First-principles data

r2SCAN on HSE06 geometries run on silicon, Os interstitial, charge 0, spin 1, about Td symmetry, nucleus: Si with 4 Si at 2.35 to 2.36 Å, 5.95 Å from the atom with the most spin, mean of 12 alike finished: N↑ − N↓ in the atom's Voronoi cell = 0.008 electrons
PBEsol on HSE06 geometries run on 4H-silicon carbide (No. 186), O–vacancy defect pair (O_C–V_Si), 4H polytype, charge 0, spin 1, on the hexagonal site of C and the quasi-cubic site of Si, about Cs symmetry, nucleus: Si with 4 C at 1.82 to 1.90 Å, 1.82 Å from the atom with the most spin, mean of 2 alike, the higher in isotropic coupling's size of 2 such finished: N↑ − N↓ in the atom's Voronoi cell = 0.007 electrons
HSE06 run on monoclinic HfO2 (P21/c), La on Hf's site next to interstitial H, charge +1, spin 1/2, about C1 symmetry, nucleus: Hf with 7 O at 2.03 to 2.23 Å, 3.1 Å from the atom with the most spin finished: N↑ − N↓ in the atom's Voronoi cell = -0.004 electrons, N_d↑ − N_d↓ in the atom's PAW sphere = -0.004 electrons
r2SCAN on HSE06 geometries run on beta-Si3N4 (P63/m), P on Si's site next to P on Si's site, charge -1, spin 1/2, about C1 symmetry, nucleus: Si with 4 N at 1.73 to 1.76 Å, 2.99 Å from the atom with the most spin (remark: this charge is never the stable one) finished: N↑ − N↓ in the atom's Voronoi cell = 0.008 electrons
HSE06 run on alpha-quartz silica, As–vacancy defect pair (As_Si–V_Si), charge 0, spin 1/2, about C1 symmetry, nucleus: Si with 4 O at 1.60 to 1.69 Å, 2.44 Å from the atom with the most spin finished: N↑ − N↓ in the atom's Voronoi cell = 0.005 electrons, local s-channel spin population (PAW-sphere projection) = -0.001 electrons, N_d↑ − N_d↓ in the atom's PAW sphere = 0.003 electrons
PBEsol on HSE06 geometries run on hafnon (hafnium silicate), oxygen divacancy (V_O–V_O), charge +1, spin 1/2, about C2v symmetry, nucleus: Si with 4 O at 1.62 to 1.65 Å, 5.43 Å from the atom with the most spin, mean of 2 alike finished: N↑ − N↓ in the atom's Voronoi cell = 0.003 electrons